When half-Heusler NbCoSb (F$\bar{4}$3m) is calculated with r2SCAN, the energy of the ZrBeSi-type phase relative to this phase is 152 meV per atom.

We ran r2SCAN on ZrPtSn (F-43m) and found that its energy of the ZrBeSi-type phase relative to this phase is 331 meV per atom.

When Nowotny–Juza lithium zinc phosphide is calculated with r2SCAN, the energy of the ZrBeSi-type phase relative to this phase is 113 meV per atom.

We ran r2SCAN on half-Heusler ZrPdGe and found that its energy of the ZrBeSi-type phase relative to this phase is 83 meV per atom.